{"formula": "C3OSc3Ta", "sg": "R3m, rhombohedral", "xc": "r2SCAN, with independent particles", "film's extinction coefficient k at 248 nm": 1.61, "film's refractive index n at 248 nm": 2.54}
{"formula": "Cs4Cu6O5", "sg": "P63/m, hexagonal", "xc": "r2SCAN+U", "density [g/cm³]": 4.96, "energy above competing phases [meV/atom]": 43}
{"formula": "N3Sc4", "sg": "C2/c, monoclinic", "xc": "r2SCAN meta-GGA", "formation energy [eV per atom]": -1.87}
{"formula": "AlAsSeZn", "sg": "Pmm2, orthorhombic", "xc": "r2SCAN meta-GGA", "theoretical band gap [eV]": 1.55}
{"formula": "HfLu2S5", "sg": "C2/m, monoclinic", "xc": "r2SCAN+rVV10", "shear modulus [GPa]": 31, "Young's modulus [GPa]": 76}
{"formula": "GaHf2O8Ta (001) surface", "sg": "I-42m, tetragonal", "xc": "DFT (PBEsol)", "surface energy [J/m²]": 1.13}
{"formula": "AgScSe2 (100) surface", "sg": "Fd-3m, cubic", "xc": "r2SCAN meta-GGA", "surface energy [J/m²]": 0.37}
{"formula": "AlTb", "sg": "Pm-3m, cubic", "xc": "r2SCAN meta-GGA", "density [g/cm³]": 6.60, "energy above competing phases [meV/atom]": 40, "states at Fermi level [per eV per atom]": 0.30, "measured": "AlTb (Pbcm): density = 6.621 g/cm³ (X-ray density)"}